DFT results

compound & space group & method & volume [Å³ per atom] \\
\hline
TeSe7 & Pm-3m, no. 221 & DFT (PBEsol) & 22.9 \\